Computed values

[optB88-vdW] TaW3S8 (P-6m2): electronic DOS in a window of about ±0.4 eV centered on the Fermi energy = 0.176 states/eV per atom
[PBE] trigonal NbWV2Se8 (P3m1, #156), 6 GPa: electronic DOS in a window of about ±0.4 eV centered on the Fermi energy = 0.487 states/eV per atom, degree of spin polarisation around E_F = -10.42 %, largest single-site spin moment (m_max) = 0.607 μ_B
[PBE] orthorhombic Au5In (Pmm2, #25): electronic DOS in a window of about ±0.4 eV centered on the Fermi energy = 0.305 states/eV per atom
[r2SCAN] Ba2LaCu3O7 (Pmmm), +1.6% biaxial strain in the (001) plane (remark: doubtful): electronic DOS in a window of about ±0.4 eV centered on the Fermi energy = 0.312 states/eV per atom
[PBE] HfZrN2 (Cm): electronic DOS in a window of about ±0.4 eV centered on the Fermi energy = 0.319 states/eV per atom, energy relative to the C2/m ordering with 50% unlike pairs = -0.310 meV per atom
[PBEsol] orthorhombic Nb3TaO8 (C222, #21), strained +0.75% in shear between [100] and [001]: electronic DOS in a window of about ±0.4 eV centered on the Fermi energy = 0.205 states/eV per atom, strain energy = 0.084 meV per atom, shear component of the stress tensor = 1.151 GPa
[rev-vdW-DF2] NbMoSSe3 (P3m1): electronic DOS in a window of about ±0.4 eV centered on the Fermi energy = 0.419 states/eV per atom
[PBE] alpha-molybdenum digermanide, uniaxial strain ∥ [100]: +1.2%: electronic DOS in a window of about ±0.4 eV centered on the Fermi energy = 0.150 states/eV per atom
[PBEsol] Cu6Sn5 (C2/c), +2% biaxial strain in the (001) plane, other dimensions held: electronic DOS in a window of about ±0.4 eV centered on the Fermi energy = 0.347 states/eV per atom, strain energy = 8.549 meV per atom, average of the two in-plane principal stresses (tension taken as positive) = 3.959 GPa
[MS2] monoclinic W3VSi8 (P2/m, #10): electronic DOS in a window of about ±0.4 eV centered on the Fermi energy = 0.239 states/eV per atom
[r2SCAN] monoclinic RuCo2NiSi8 (P2/m, #10), -2.4% isotropic strain within the (100) plane: electronic DOS in a window of about ±0.4 eV centered on the Fermi energy = 0.326 states/eV per atom
[PBE] trigonal Si2CGe (P3m1, #156), uniaxial strain ∥ [0001]: -2.25%, transverse dimensions constant: electronic DOS in a window of about ±0.4 eV centered on the Fermi energy = 0.166 states/eV per atom, strain energy = 6.635 meV per atom, uniaxial stress σ (positive in tension) = -6.372 GPa
[r2SCAN] orthorhombic Ta5NbC3N3 (Imm2, #44): electronic DOS in a window of about ±0.4 eV centered on the Fermi energy = 0.295 states/eV per atom
[PBEsol] PtCu5Sn6 (C2/m), +3% biaxial strain in the (001) plane: electronic DOS in a window of about ±0.4 eV centered on the Fermi energy = 0.349 states/eV per atom, strain energy = 14.52 meV per atom, average of the two in-plane principal stresses (tension taken as positive) = 4.179 GPa
[optB88-vdW] orthorhombic W2VCrN4 (Pmm2, #25), uniaxial strain ∥ [100]: -1%: electronic DOS in a window of about ±0.4 eV centered on the Fermi energy = 0.545 states/eV per atom
[r2SCAN] cubic perovskite BaRuO3 (Pm-3m): electronic DOS in a window of about ±0.4 eV centered on the Fermi energy = 0.291 states/eV per atom, degree of spin polarisation around E_F = -42.73 %, largest single-site spin moment (m_max) = 1.638 μ_B